Computed values

Within HSE06 hybrid DFT, Al replacing As in triclinic As₂Se₃ (arsenic triselenide) (space group P1̄) (remark: further charges may be stable) is found to have a charge-state transition level (0/1-) referenced to the VBM of 1.19 eV, a charge-state transition level (0/1-) under the CBM of 0.71 eV, a charge-state transition level (1-/2-) referenced to the VBM of 1.61 eV and a charge-state transition level (1-/2-) under the CBM of 0.30 eV.
Within HSE06 hybrid DFT, a native N interstitial in monoclinic Ca₅N₆Si₂ (space group C2/m) (remark: further charges may be stable) is found to have a charge-state transition level (1-/3-) referenced to the VBM of 2.29 eV and a charge-state transition level (1-/3-) under the CBM of 1.43 eV.
Within r2SCAN with HSE06 band edges, a vacancy on the Co sublattice in half-Heusler titanium cobalt antimonide is found to have a charge-state transition level (1+/1-) referenced to the VBM of 1.16 eV and a charge-state transition level (1+/1-) under the CBM of 0.25 eV.
Within DD-RSH-CAM, a vacancy on the O sublattice in double perovskite barium indium niobate is found to have a charge-state transition level (1-/2-) referenced to the VBM of 5.38 eV and a charge-state transition level (1-/2-) under the CBM of 0.89 eV.
Within DD-RSH-CAM, interstitial F in 2H-WSe2 (space group P63/mmc) is found to have a charge-state transition level (0/1-) referenced to the VBM of 0.09 eV and a charge-state transition level (0/1-) under the CBM of 1.43 eV.
The H interstitial in monoclinic GeS (germanium monosulfide) (space group P2₁/m) was studied in HSE06 hybrid DFT (remark: The perfect crystal gains by a distortion that a defect or a carrier set off in another calculation, so it is probably unstable at 0 K, and these numbers are for the undistorted form), where its charge-state transition level (1+/0) referenced to the VBM equals 0.47 eV and its charge-state transition level (1+/0) under the CBM equals 0.00 eV.
Interstitial K in KNdS2 (space group R-3m) was studied in HSE06 hybrid DFT (remark: 4f levels left out), where its charge-state transition level (1+/0) referenced to the VBM equals 3.07 eV and its charge-state transition level (1+/0) under the CBM equals 0.06 eV.
Within HSE06 hybrid DFT, Cl on O's site next to N on O's site in monoclinic ZrO2 (space group P21/c) (remark: Cl_O–N_O(+6) may not be converged; Cl_O–N_O(+5) may not be converged) is found to have a charge-state transition level (6+/5+) referenced to the VBM of 0.84 eV and a charge-state transition level (6+/5+) under the CBM of 4.37 eV.